DFT results

With r²SCAN, we obtain for Zr8Sn (I4/mmm) an electrons outside the atoms per formula unit of 0.07.
Calculations on Co2 Hf1 Zn1 (P4/mmm, tetragonal) with r²SCAN yield a states at Fermi level with spin-orbit coupling of 0.28 per eV per atom and a cohesive energy with spin-orbit coupling of 4.43 eV/atom.
With r²SCAN, we obtain for Au2 Pb1 Yb2 (P4/mbm, tetragonal) (remark: metallic, and in good metals electrons carry most of the heat) a bulk over shear modulus of 2.52, a longitudinal sound speed of 2.79 km/s, a transverse sound speed of 1.42 km/s, a mean sound speed of 1.59 km/s, a Debye temperature of 164 K and a minimum lattice thermal conductivity of 0.38 W/(m K).
With r²SCAN, we obtain for the 193Ir Mössbauer spectrum of Cu2 Ir1 Ni2 Zn2 (C2/m, monoclinic) an isomer shift against Ir metal (Ir) of 0.12 mm/s.